First-principles data

According to r2SCAN, a pair made of As on the Ga site and a Mg dopant on a Ga site in zinc blende gallium arsenide (charge +1, atom: As with 3 Ga at 2.42 to 2.43 Å and 1 Mg at 2.53 Å, 2.5 Å from the defect) has a net Bader charge on As in the ground state of -0.93 e and a Bader charge difference Δq of As (defective minus pristine crystal) of -0.26 e. According to r2SCAN, a pair made of an As dopant on a Te site and a Cl dopant on a Te site in zinc blende cadmium telluride (space group F4̄3m, #216) (charge 0, atom: As with 4 Cd at 2.54 to 2.60 Å, part of the defect) has a net Bader charge on As in the ground state of -0.68 e. According to r2SCAN, a pair made of a Sn dopant on an In site and a vacant As site in CuAu-I ordered In₀.₅Ga₀.₅As (0 charge state, (001) monolayer superlattice of In and Ga planes approximating the largely random alloy) has a Bader atomic charge at a single As site (distance to defect centre: 4.9 Å) of -0.68 e, a Bader atomic charge at a single As site (distance to defect centre: 5.0 Å) of -0.69 e, a Bader atomic charge at a single As site (distance to defect centre: 5.1 Å) of -0.69 e, a Bader atomic charge at a single In site (distance to defect centre: 5.2 Å) of 0.69 e and a Bader atomic charge at a single Ga site (distance to defect centre: 5.9 Å) of 0.67 e. According to r2SCAN, an aluminum–arsenic divacancy in cubic aluminum arsenide (charge 0, atom: As with 4 Al at 2.41 to 2.51 Å, 4.0 Å from the defect) has a net Bader charge on As in the ground state of -2.00 e and a Bader charge difference Δq of As (defective minus pristine crystal) of -0.01 e.